Crystal  Space group  Case  Method  Remark  Result
PdTl2Br4Cl2  I4/mmm  -  LDA  doubtful: the cell and its end members may not have kept one structure  energy of mixing from PdTl2Cl6 and PdTl2Br6 in the Fm-3m structure 1.186 meV/atom
Nb3Se12I  P4/mnc  -  r²SCAN  -  bulk modulus 18 GPa
La6SbTe3S2  C2/m  Se-on-S substitution (Se(S)), substituted fraction x = 1/6  r2SCAN+D4  -  substitution energy 0.4 eV
TaSn2Pt2Se10  P-3m1  neutral interstitial F (F(i)), simulation box of 45 atoms  BEEF-vdW  -  density of states within about 0.4 eV of the Fermi level 0.182 states/eV per atom
Hf3GeO8  P2/m  neutral native O interstitial (O(i)), relative to the pure elements, supercell of 24 atoms  HSE06  doubtful: it includes the strain energy of another functional's geometry  formation energy 1.4 eV
MgYNi2Si2(10-10) slab  P-3m1  film thickness 13.9 Å  r2SCAN+rVV10  doubtful: it includes the strain energy of another functional's geometry  surface energy 2.3 J/m2
SrRh2Al2(100) slab  P4/nmm  film thickness 4.3 Å  PET-OMat-S (machine-learned potential)  -  surface energy 1.0 J/m2
MgIn4Ga4  I4/mmm  -  r²SCAN  -  density of states within about 0.4 eV of the Fermi level 0.380 states/eV per atom
RhPt8  I4/mmm  -  PBEsol  -  density of states within about 0.4 eV of the Fermi level 1.569 states/eV per atom
Sr2SnSb2  Cmc21  -  HSE06  -  lattice constant a 4.493 Å; lattice constant b 21.69 Å; lattice constant c 7.128 Å; density 5.139 g/cm³; mean distance to the nearest neighbour 3.072 Å; mean distance from Sb to its nearest neighbour 2.891 Å
Sr2Au3Ga  Pmm2  neutral Au-on-Ga antisite (Au(Ga)), simulation box of 24 atoms  rev-vdW-DF2  -  density of states within about 0.4 eV of the Fermi level 0.490 states/eV per atom
ordered Ta0.5Nb1.5O5  P1  S-on-O substitution (S(O)) (site 2 of 10), substituted fraction x = 1/20  HISS  -  calculated widest gap near the Fermi level 3.002 eV; calculated gap between filled and empty levels 3.002 eV
Sr8MgIn2  Immm  -  HSE06  -  density of states within about 0.4 eV of the Fermi level 0.660 states/eV per atom
ordered CdS0.4Se0.6  I-4m2  -  PBEsol  -  formation energy -0.6 eV/atom
Cs3MoO3F3  R3  -  HSE06  -  calculated widest gap near the Fermi level 5.695 eV; calculated gap between filled and empty levels 5.695 eV
MgMnCu2S4  I-42m  -  PBEsol+DMFT  doubtful: differences from other cells or methods may come from unequal k-meshes, smearings or other settings  largest lasting moment of a d shell in the paramagnet 3.575 μB; largest instantaneous moment of a d shell 3.788 μB
Ba2Mg4GaSn3  C222  Al-on-Mg substitution (Al(Mg)) (site 2 of 3), substituted fraction x = 1/12  GAM  doubtful: it includes the strain energy of another functional's geometry  substitution energy 0.8 eV
Ca2Pt3Cu  R-3m  neutral Pt-on-Cu antisite (Pt(Cu)), relative to the pure elements, supercell of 24 atoms  r2SCAN+SOC  doubtful: it includes the strain energy of another functional's geometry  formation energy -0.6 eV
Li2BaSiSSe3  Cm  Br-on-Se substitution (Br(Se)) (site 1 of 2), substituted fraction x = 1/12  PBEsol  -  net spin moment of the cell 1 μB; largest spin moment on one atom 0.241 μB
SrPd4In  F-43m  -  MACE-MPA-0 (machine-learned potential)  -  formation energy -0.5 eV/atom
La3Ag3Zn8  C2/m  neutral Ag vacancy (V(Ag)) (next to 4 Ag and 4 Zn), relative to the pure elements, supercell of 28 atoms  MACE-MPA-0 (machine-learned potential)  -  formation energy 1.3 eV
YTiNbIr2(100) slab  I-4m2  film thickness 8.6 Å  LDA  -  density of states within about 0.2 eV of the Fermi level 1.032 states/eV per atom
beta1-trinickel silicide  -  Rh-on-Ni substitution (Rh(Ni)), substituted fraction x = 1/24  PBEsol  -  substitution energy 0.3 eV
Lu2Sc4Zn5Si  C2/m  -  r²SCAN  -  mean distance from Sc to its 8 nearest neighbours 2.919 Å; mean distance from Lu to its 8 nearest neighbours 2.913 Å
Ti2NbGe2  P4/mbm  neutral Ti vacancy (V(Ti)), relative to the pure elements, supercell of 40 atoms  GAM  doubtful: it includes the strain energy of another functional's geometry  formation energy 4.1 eV
Ba2Nb5O9  P4/mmm  Hf-on-Nb substitution (Hf(Nb)) (4-fold site), x_Hf = 20%  r2SCAN+SOC  -  density of states within about 0.4 eV of the Fermi level 0.236 states/eV per atom
Ni2SnSb(001) slab  Pmmn  film thickness 13.5 Å  r²SCAN  -  mean distance to the nearest neighbour 2.516 Å; distance between the film's outermost nuclei 12.28 Å; shortest distance between two atoms 2.459 Å
Hf2MnCo3  P63/mmc  Ti-on-Hf substitution (Ti(Hf)), substituted fraction x = 1/12  PBEsol  not the ground state  lattice constant a 4.820 Å; lattice constant c 7.739 Å; mean distance from the doped site to its 16 nearest neighbours 2.816 Å; change in volume per atom -0.791 %
yttrium orthoniobate  P2/c  Zr-on-Nb substitution (Zr(Nb)), substituted fraction x = 1/4  OFR2  -  net spin moment of the cell 1 μB; largest spin moment on one atom 0.197 μB
TlAsP2Se6  P21  -  r²SCAN  -  mean electron effective mass 0.52 m_e
ordered Mg0.875Zn0.125O  P4/mmm  Ag-on-Mg substitution (Ag(Mg)) (site 4 of 4), substituted fraction x = 1/28  AM05  -  calculated widest gap near the Fermi level 2.124 eV; calculated gap between filled and empty levels 0.198 eV
TaNb2WP4  Pmm2  neutral Nb-on-W antisite, 32-atom cell, from the pure elements  r²SCAN  -  formation energy -1.4 eV